Simulation summary

We ran r2SCAN+rVV10 on Zr2I5Cl (space group Amm2) and found that its V/N is 37.1 Å³/atom.